{"formula": "RbSc₅Te₈", "sg": "C2/m", "xc": "r2SCAN and r2SCAN+rVV10", "high-frequency dielectric constant": 9.51, "vibrational part of the static dielectric constant": 9.69, "refractive index": 3.08, "birefringence": 0.357, "R (below Eg)": 0.260, "electronic dipole polarizability [Å³ per formula unit]": 77.5}
{"formula": "Bi₃InS₆", "sg": "Cmc2₁", "xc": "r2SCAN+rVV10", "nearest-neighbour bond length d(In–S) [Å]": 2.42, "nearest-neighbour bond length d(Bi–S) [Å]": 2.72}